V-Sn compound V₃Sn [No. 63]
functional: r2SCAN meta-GGA
maximum magnetic moment on an individual atom: 1.34 μB
saturation magnetisation μ_0M_s: 0.10 T
magnitude of the spin polarisation of the Fermi-level density of states: 24 %
lowest energy among non-FM spin configurations, referenced to FM: -41 meV per magnetic atom